Ag at the Σ13 (510)[001] symmetric tilt grain boundary in bcc Mo, one solute per 0.76 nm² of boundary area
functional: DFT-PBEsol
remark: only its sign in r2SCAN was checked against measurements
Rice-Wang change in the work of separation per solute atom (negative if embrittling) (solute at its most stable site on either fracture surface): -1.48 eV

Mn dopant at the fcc-Cu Σ7(111) twist GB, one solute per 1.16 nm² of boundary area
functional: RPBE
remark: only its sign in r2SCAN was checked against measurements
Rice-Wang change in the work of separation per solute atom (negative if embrittling) (solute at its most stable site on either fracture surface): 0.09 eV

substitutional S on the Sc site at the Al3Sc(111)/Ru(0001) coincidence interface, areal solute density 1/0.87 nm⁻², commensurate 3:13 surface cells, θ = 16.1°, ε(Ru) = 2.7%, 2.7%
functional: DFT-PBEsol
remark: the same calculation in r2SCAN missed its lab check; an idealized interface, with no sites tried inside the Ru; the conductor would break within itself first
Rice-Wang change in the work of separation per solute atom (negative if embrittling) (solute on the Al3Sc fracture surface): -0.31 eV

Bi at the coincidence interface of Cu(111) with Ru(0001), one solute atom per 0.72 nm², matched at 13:12 surface cells, rotated by 16.1°, Ru strained by -2.7% and -2.7%
functional: RPBE
remark: the same calculation in r2SCAN missed its lab check; an idealized interface, with no sites tried inside the Ru; the conductor would break within itself first
Rice-Wang change in the work of separation per solute atom (negative if embrittling) (solute on the Cu fracture surface): -1.77 eV